Calculated properties

HSE06 predicts that Al on Si's site near the interface of SiO2 on the polar faces of Al0.25Ga0.75N (1.7 Å into the amorphous SiO2 from interface 1, the metal face, (0001), of Al0.25Ga0.75N against SiO2, at a site bonded to 4 O) (remark: one site in one model; this method missed its lab check) has a 17O isotropic hyperfine interaction at the main spin-bearing atom, charge state 0 of -41.6 MHz. PBEsol on HSE06 geometries gives N on O's site next to Sc on Hf's site in monoclinic HfO2 (space group P21/c) (charge +1, spin 1/2, on the O site with 3 Hf at a mean 2.08 Å, about C1 symmetry, nucleus: O with 2 Hf at 2.02 to 2.10 Å and 1 Sc at 2.10 Å, 2.63 Å from the atom with the most spin) an isotropic ¹⁷O HFCC of -3.80 MHz, a ¹⁷O dipolar hyperfine coupling T (A∥ = a_iso + 2T) of -5.21 MHz, a nuclear quadrupole coupling constant of ¹⁷O of 0.31 MHz and a Voronoi atomic spin population ρ of 0.036 electrons. r2SCAN ΔSCF on r2SCAN+rVV10 geometries gives a surface Ga atom (bonded to 3 O, and to F of the adsorbate; 0.2 Å below the adsorbate-free surface's top heavy atom; one of 2 alike) beside reacted MoF6 (split into F4Mo (on Ga and O) and 2 × F (on Ga)) on bare β-Ga2O3(010) (coverage 0.73 per nm²) (remark: its lab check passed, but had no case like this; the surface is metastable, as it has a lower form; other products may be lower) a Ga 2p3/2 binding energy shift relative to the substrate peak of 0.25 eV, a Ga 2p3/2 CLS in the initial-state approximation, relative to the substrate peak of 0.11 eV and a final-state (screening) contribution to the Ga 2p3/2 binding energy shift from the substrate line of 0.14 eV. DD-r2SCAN predicts that N_O in hexagonal lanthana (overall spin moment 0 μB when the defect charge is +1, 1 μB when it is 0, metastable arrangement when it is 0) (remark: one charge is never the lowest (negative U); such values missed their lab check) has a vertical emission energy for radiative capture of an electron by the defect in charge state +1 of 0.11 eV and a Franck-Condon photoionization energy for electron release from charge 0 of 2.42 eV. rev-vdW-DF2 predicts that CH2CO adsorbed on Ir(100) (remark: this method missed its lab check) has an adsorption energy ΔE_ads (exothermic negative) of -2.39 eV and an energy of formation from CH4(g), H2O(g) and H2(g) of 1.47 eV. HSE06 gives a Se_Si-Pt_Si pair in silicon (charge 0, spin 1, about C3v symmetry, nucleus: Si with 1 Pt at 2.32 Å and 3 Si at 2.34 to 2.36 Å, 2.32 Å from the atom with the most spin, mean of 3 alike) (remark: the ground state is unsure; sensitive to the k-mesh; rough, as it's sensitive to the k-mesh; the isotropic part lacks core polarization) an A_iso(²⁹Si) of -61.5 MHz and a silicon-29 dipolar hyperfine coupling constant (A∥ − A_iso)/2 of -9.87 MHz. rev-vdW-DF2 with HSE06 band edges predicts that interstitial C in InAl3As4 (space group P-43m) (an ordered alloy, with the pure elements as reservoirs) (remark: a lower state may be missing; not checked against measurements) has an E_form (EF at midgap) of 4.04 eV and an energetically most favorable charge state, Fermi level halfway between VBM and CBM of 0.00 e. r2SCAN+rVV10 gives the band of the bend of OH bonded to B (mixed with the B-O stretch of OH bonded to B; one mode per cell) at the reacting site after the step B-O-H* + Hf(NMe2)4 → B-O-Hf(NMe2)3* + HNMe2 (earlier: BCl3 binds at O-H and loses Cl as HCl, then H2O replaces the grafted group's Cl with OH, releasing HCl (twice)) on OH-terminated α-cristobalite SiO2(101) with 4.9 single Si-OH groups per nm² (in-plane cell area of 1.6 nm²) (remark: not checked against measurements; the product may have lower forms) a surface-normal component of the infrared intensity per cell of 1.2 km/mol. PBEsol gives a Si_Ge-Ga_Ge pair in germanium (at the measured lattice, charge -1, C3v symmetry, local vibrational mode: the highest of 2, mainly a stretch of Ga-Si) a vibrational wavenumber in the harmonic approximation using a cell with 64 sites and a single k point of 385 cm⁻¹. HISS gives a F_i-V_Ga pair in gallium nitride (total magnetic moment 1 μB for q = +1 and 2 μB for q = 0) (remark: the spin is unsure; may be a broken-symmetry spin state; the same atoms are lower as another defect) a mass-weighted displacement ΔQ between charge states +1 and 0 of 2.03 amu^½ Å and a maximum ionic displacement between the +1 and 0 charge states of 0.20 Å. HSE06 gives Be on B's site next to a vacancy of N in h-BN (space group P63/mmc) (at the measured lattice, charge -1, spin 1/2, about C2v symmetry, nucleus: Be with 2 N at 1.58 Å, part of the defect, 2.23 Å from the atom with the most spin) a ⁹Be hyperfine tensor principal value of least absolute size of -0.65 MHz, a ⁹Be hyperfine eigenvalue with the intermediate magnitude of 1.17 MHz and a largest in absolute value of the three ⁹Be principal hyperfine couplings of 1.97 MHz. DD-RSH-CAM gives Ba on As's site in As2Se3 (space group C2/m) (on the 4i site with 6 Se neighbours at a mean 2.68 Å) a shortest Ba–Se separation, defect charge +1 of 3.09 Å, a Δr(Ba) from the lattice site, q = +1 of 1.34 Å, a shortest Ba–Se separation, defect charge -1 of 3.00 Å and a Δr(Ba) from the lattice site, q = -1 of 0.98 Å. ωB97M-V//ωB97X-D3(BJ) gives the gas-phase ion-pair formation e⁻ + VEt3(OH) → VEt2(OH)⁺ (rearranged) + C2H5⁻ + e⁻ (remark: not checked against measurements) a thermodynamic threshold (T = 0 K) of 8.75 eV. harmonic transition-state theory on optB88-vdW//rev-vdW-DF2 gives the reaction Hf(N(CH3)2)Cp(NH)* + H* → HfCp(NH)* + HN(CH3)2* on Hf/N-terminated HfN(100) (remark: the same calculation in rev-vdW-DF2 missed its lab check on barriers; a lower minimum lies just before the saddle) a base-10 logarithm of the per-site forward rate constant in s⁻¹ at 200 °C and unit coverages of -7.8, a base-10 logarithm of the per-site forward rate constant in s⁻¹ at 300 °C and unit coverages of -4.1 and a base-10 logarithm of the per-site forward rate constant in s⁻¹ at 400 °C and unit coverages of -1.5. r2SCAN ΔSCF on r2SCAN+rVV10 geometries predicts that a C atom (bonded to 3 H and B; C-B 1.61 Å) of intact adsorbed BMe3 on pristine α-Al2O3(0001) (areal coverage of 0.73 per square nanometer) (remark: its lab check passed, but had no case like this) has an EB(C 1s) (adsorbate-free surface E_vac = 0, calibrated to one experimental line) of 289.21 eV. G0W0@ωB97X-D3(BJ)//ωB97X-D3(BJ) predicts that gaseous Ru(acac)(cod) (name: (acetylacetonato)(1,5-cyclooctadiene)ruthenium) (remark: not checked against measurements) has a negative of the energy of occupied level 7 relative to vacuum, counted from the highest, degenerate levels grouped of 8.3 eV, a negative of the energy of occupied level 8 relative to vacuum, counted from the highest, degenerate levels grouped of 8.8 eV, a negative of the energy of occupied level 9 relative to vacuum, counted from the highest, degenerate levels grouped of 8.9 eV, a negative of the energy of occupied level 10 relative to vacuum, counted from the highest, degenerate levels grouped of 9.0 eV, a negative of the energy of occupied level 11 relative to vacuum, counted from the highest, degenerate levels grouped of 9.2 eV and a negative of the energy of occupied level 12 relative to vacuum, counted from the highest, degenerate levels grouped of 10.3 eV.